Simulation summary

* monoclinic zirconia, Ba_Zr defect, charge -1, spin 1/2, about C1 symmetry, nucleus: Zr with 7 O at 2.01 to 2.74 Å, 2.74 Å from the atom with the most spin: DFT-HSE06 (remark: this charge is never the stable one; the isotropic part is numerically unsure by about 3 MHz; the isotropic part lacks core polarization) ⁹¹Zr principal hyperfine coupling constant of smallest magnitude 9.41 MHz, ⁹¹Zr hyperfine interaction tensor eigenvalue of second-largest magnitude 9.93 MHz, ⁹¹Zr hyperfine interaction tensor eigenvalue of greatest magnitude 10.6 MHz